Calculations on wurtzite AlN with Be on 25% of the cation sites and Si on 25% of the cation sites (stress-free, one quasi-random Al24Be12Si12N48 cell) with DFT-LDA (remark: the same calculation in r2SCAN+rVV10 missed its lab check) yield a high-frequency dielectric constant perpendicular to the c axis of 4.59 and an ion-clamped dielectric constant parallel to c of 4.79.
Calculations on a freestanding HfO2 membrane with (100) faces and 7 cation layers, derived from the tetragonal P42/nmc polymorph (3.6 x 3.6 x 5.2 Å reference cell for hkl, uncovered surfaces) with PBEsol on r2SCAN+rVV10 geometries (remark: not checked against measurements) yield an E_surf (mean of both faces) of 1.46 J/m^2, an E − E(bulk monoclinic P21/c) of 614.5 meV per cation, an energy of the parent bulk crystal relative to the bulk monoclinic (P21/c) phase of 134.8 meV per cation and a magnitude of the vacuum-level step across the film of 0.00 eV.
With ωB97M-V//PBE0-D3(BJ), we obtain for the gas-phase reaction ZrCl3(OiPr) → ZrHCl3 + Me2CO (remark: not checked against measurements) a reaction enthalpy at 298 K of 255.6 kJ/mol, a reaction Gibbs energy, Δ_rG, at T = 298 K and p = 1 bar of 207 kJ/mol, a reaction Gibbs energy, Δ_rG, at T = 500 K and p = 1 bar of 173 kJ/mol and a reaction Gibbs energy, Δ_rG, at T = 700 K and p = 1 bar of 138 kJ/mol.
Calculations on an extra Mg atom in amorphous Si3N4 (charge +2, mean over cells' lowest sites) with r2SCAN meta-GGA (remark: this method missed its lab check; a learned potential made the glass; the guest binds to a flaw of the glass in some cells) yield a d_min(Mg–X), X = any neighbouring atom of 2.02 angstrom.
Calculations on the dissociative attachment of a free electron to CaF2 (gas phase, products CaF⁻ and F) with CCSD(T)//ωB97X-D3(BJ) (remark: not checked against measurements) yield a thermochemical threshold at 0 K of 5.01 eV.
With r2SCAN on r2SCAN+rVV10 geometries, we obtain for the 180° domain wall on (010) in polar orthorhombic (Pca21) Hf0.125Zr0.875O2 (with the tetragonal pattern reversed and the polar layers in register, which is locally Pbca, one random arrangement of 168 sites) (remark: not checked against measurements) a γ_DW of -11 mJ/m² and a mean barrier for the wall to move one step, held flat (with oxygen staying in its cation tetrahedron) of 520 mJ/m².
Calculations on dissociative electron attachment to gas-phase InCl2(NSi2H6) yielding Cl⁻ and InCl(NSi2H6) with ωB97M-V//ωB97X-D3(BJ) (remark: not checked against measurements) yield a thermochemical threshold at 0 K of 0.24 eV.
Calculations on an isolated pair of neutral K and Cd atoms (lowest electronic state found, relative to the separate atoms) with scalar-relativistic r2SCAN (remark: not checked against measurements) yield a pair potential V(r) at r = 1.2 Å of 63.47 eV, a pair potential V(r) at r = 1.3 Å of 43.93 eV, a pair potential V(r) at r = 1.4 Å of 30.66 eV, a pair potential V(r) at r = 1.5 Å of 21.63 eV, a pair potential V(r) at r = 1.6 Å of 15.46 eV and a pair potential V(r) at r = 1.8 Å of 8.263 eV.